DFT results

r²SCAN run on orthorhombic InWO4 (Pnma) finished: calculated minimum direct energy gap = 3.40 eV
HSE run on InAlSe3 (Cm) finished: calculated minimum direct energy gap = 1.82 eV